Simulation summary

r²SCAN predicts that an ordered alloy with Si substituting for 1 of 2 Ge atoms in germanium (space group Fd-3m) (cell formula GeSi, SG F-43m, charge 0, shear plane (111), shear direction [11-2], other σij = 0) has a distance between the Ge-Si neighbours that the load stretches most (at 17.5% shear strain) of 2.441 Å, a distance between the Ge-Si neighbours that the load stretches most (at 21% shear strain) of 2.447 Å, a distance between the Ge-Si neighbours that the load stretches most (at 24.5% shear strain) of 2.452 Å, a distance between the Ge-Si neighbours that the load stretches most (at 28% shear strain) of 2.457 Å, a distance between the Ge-Si neighbours that the load stretches most (at 31.5% shear strain) of 2.464 Å and a distance between the Ge-Si neighbours that the load stretches most (at 35% shear strain) of 2.471 Å.